Calculated properties

compound, case, method, remark, mean absolute ⁶⁷Zn quadrupolar coupling constant C_Q over 15 sites where that atom is Zn [MHz], smallest absolute ⁶⁷Zn quadrupole coupling constant C_Q among 15 sites occupied by Zn [MHz], max abs(C_Q) of ⁶⁷Zn over 15 sites where the atom is Zn [MHz], 1σ variation over 15 Zn sites in the unsigned ⁶⁷Zn NMR quadrupolar coupling C_Q [MHz], size of the quadrupole coupling C_Q of ⁶⁷Zn (mean over the 12 sites where it's bonded to 3 O and 1 H) [MHz], size of the quadrupole coupling C_Q of ⁶⁷Zn (mean over the 3 sites where it's bonded to 4 O and 1 H) [MHz]
amorphous InGaZnO4, nearest metal to an H on metal at an O vacancy holding one H (charge -1; with two electrons trapped on metals), HSE06 on r2SCAN geometries, such values missed their lab check; a learned potential made the glass; some sites may ionize in a larger cell; some sites include a lasting rearrangement of the glass; most sites are probably less stable than at charge +1, 21.4, 13.3, 31.8, 4.9, 21.3, 21.6